Computed values

compound	space group	system	method	remark	⁶⁷Zn Fermi contact parameter a [MHz]	axial component (A∥ − A_iso)/2 of the ⁶⁷Zn hyperfine tensor [MHz]
ZnGaInO₄	#10	Fe on the Ga site (FeGa), Ga and Zn ordered in rows, charge +1, spin 2, about Cs symmetry, nucleus: Zn with 4 O at 1.97 to 2.00 Å, 3.33 Å from the atom with the most spin, mean of 2 alike	DD-PBE0 on HSE06 geometries	the isotropic part lacks core polarization	1.49	0.29
wurtzite ZnO	-	Si-vacancy pair (SiZn–VZn), charge +2, spin 1, about Cs symmetry, nucleus: Zn with 4 O at 1.94 to 2.00 Å, 2.0 Å from the atom with the most spin, mean of 2 alike, the higher in isotropic coupling's size of 2 such	r2SCAN on HSE06 geometries	the isotropic part lacks core polarization	-10.8	-1.32
diamond cubic Si	Fd-3m	In on Si's site next to Zn on Si's site, charge 0, spin 1/2, about Cs symmetry, nucleus: Zn with 3 Si at 2.32 to 2.38 Å and 1 In at 2.89 Å, part of the defect, 2.38 Å from the atom with the most spin	DD-PBE0 on HSE06 geometries	the cell is far too small for this state; the isotropic part lacks core polarization	-9.26	6.40